First-principles data

| Compound | Space group | Theory | Result | experiment |
|---|---|---|---|---|
| SiO2 | Ibam | HSE06+BSE | binding energy of the lowest direct exciton 1.155 eV; refractive index at 589 nm with excitons 1.593 | SiO2 (quartz): refractive index = 1.544 (at 589 nm, single tabulated index); SiO2 (α-quartz, P3121): exciton binding energy = 0.6 eV (single crystal, approximate, absorption edge minus first exciton peak) |
| La2Cu4GeSb3 | P-4m2 | MACE-MPA-0 (machine-learned potential) | volume 21.2 Å³/atom | - |